Computed values

When a surface Hf atom (bonded to 4 O, and to N of the adsorbate; 0.6 Å below the adsorbate-free surface's top heavy atom) beside intact adsorbed SiMe3(NMe2) on pristine (001) facet of m-HfO$_2$ (adsorbed at an areal density of 0.95/nm²) is calculated with PBEsol ΔSCF on r2SCAN+rVV10 geometries (remark: its lab check passed, but had no case like this; the surface is metastable, as it has a lower form; its calibration, in a metal, may not carry over; a bond of the surface opens; less sure for a transition metal in a compound), the core-level Hf 4f7/2 binding energy (from the vacuum level of the adsorbate-free surface, calibrated to one measured line) is 21.80 eV.
We ran PBEsol ΔSCF on r2SCAN+rVV10 geometries on a Hf atom (bonded to 4 F, and to F of the surface) of intact adsorbed HfF4 on β-Si$_3$N$_4$(0001):F,NH (6.0 and 6.0 nm⁻²) (adsorbed at an areal density of 0.67/nm²) (remark: its lab check passed, but had no case like this; its calibration, in a metal, may not carry over; less sure for a transition metal in a compound) and found that its core-level Hf 4f7/2 binding energy (from the vacuum level of the adsorbate-free surface, calibrated to one measured line) is 23.38 eV.
When a Hf atom (in C6H17HfN2O; bonded to 2 N and O, and to 2 O of the surface) of the adsorbed product of the step O-Hf(NEtMe)3* + H2O → O-Hf(NEtMe)2(OH)* + HNEtMe (earlier: Hf(NEtMe)4 binds at O-H and loses NEtMe as HNEtMe) on Ta$_2$O$_5$ (amorphous, 4.7 surface OH per nm²) (adsorbed at an areal density of 0.79/nm²) is calculated with PBEsol ΔSCF on r2SCAN+rVV10 geometries (remark: its lab check passed, but had no case like this; one small patch, and a learned potential made the glass; the surface is metastable, as it has a lower form; its calibration, in a metal, may not carry over; the product may have lower forms; less sure for a transition metal in a compound), the core-level Hf 4f7/2 binding energy (from the vacuum level of the adsorbate-free surface, calibrated to one measured line) is 20.11 eV.
We ran RPBE ΔSCF on r2SCAN+rVV10 geometries on a Hf atom (in Cl3Hf; bonded to 3 Cl, and to 2 O and W of the surface) of the adsorbed product of the step HfCl4 → HfCl3* + Cl* on W(110) with one threefold-site O atom per two top-layer W atoms (2×1 periodicity) (adsorbed at an areal density of 0.88/nm²) (remark: its lab check passed, but had no case like this; its calibration, in a metal, may not carry over; the product may have lower forms; less sure for a transition metal in a compound) and found that its core-level Hf 4f7/2 binding energy (from the Fermi level, calibrated to one measured line) is 16.20 eV.
When a Hf atom (in C8H26HfN4; bonded to 4 N, and to O of the surface) of reacted Hf(NMe2)4 (turned into C8H26HfN4 (with H2 from the slab, on O)) on AlN(0001) with three OH and one H$_2$O per four outermost Al atoms, one on each (adsorbed at an areal density of 1.00/nm²) is calculated with PBEsol ΔSCF on r2SCAN+rVV10 geometries (remark: its lab check passed, but had no case like this; the slab has an unscreened polarization field; the surface is metastable, as it has a lower form; the slab's own field lowers the top's lines by roughly 0.55 eV against the substrate's; its calibration, in a metal, may not carry over; other products may be lower; less sure for a transition metal in a compound), the core-level Hf 4f7/2 binding energy (from the vacuum level of the adsorbate-free surface, calibrated to one measured line) is 21.57 eV.
We ran RPBE ΔSCF on r2SCAN+rVV10 geometries on a Hf atom (in HfI3; bonded to 3 I, and to 4 Si and 3 Co of the surface) of reacted HfI4 (split into HfI3 (on Co and Si) and I (on Co and Si)) on clean Si-Co-Si trilayer-terminated CoSi$_2$(111) (adsorbed at an areal density of 0.91/nm²) (remark: its lab check passed, but had no case like this; its calibration, in a metal, may not carry over; other products may be lower; less sure for a transition metal in a compound) and found that its core-level Hf 4f7/2 binding energy (from the Fermi level, calibrated to one measured line) is 15.32 eV.
We ran r2SCAN ΔSCF on r2SCAN+rVV10 geometries on a Hf atom (bonded to 4 N, and to 2 Si of the surface) of intact adsorbed Hf(NEtMe)4 on bare Si(100) p(2×2) surface with tilted dimers (adsorbed at an areal density of 0.42/nm²) (remark: its lab check passed, but had no case like this; its calibration, in a metal, may not carry over; less sure, as electrons probably drifted into a level that the hole pulls down; less sure for a transition metal in a compound) and found that its core-level Hf 4f7/2 binding energy (from the vacuum level of the adsorbate-free surface, calibrated to one measured line) is 21.15 eV.
When a Hf atom (in C7H12HfNO; bonded to O, N and 5 C, and to 3 O of the surface) of the adsorbed product of the step O-Hf(C5H5)(NMe2)2* + H2O → O-Hf(C5H5)(NMe2)(OH)* + HNMe2 (earlier: HfCp(NMe2)3 binds at O-H and loses NMe2 as HNMe2) on hydroxyl-covered hexagonal La$_2$O$_3$(0001) bearing 10.0 OH groups per square nanometer (adsorbed at an areal density of 0.83/nm²) is calculated with HSE06 ΔSCF on r2SCAN+rVV10 geometries (remark: its lab check passed, but had no case like this; one of several forms of this termination; the surface is metastable, as it has a lower form; its calibration, in a metal, may not carry over; the product may have lower forms; a little less sure, as it converged slowly; less sure for a transition metal in a compound), the core-level Hf 4f7/2 binding energy (from the vacuum level of the adsorbate-free surface, calibrated to one measured line) is 19.71 eV.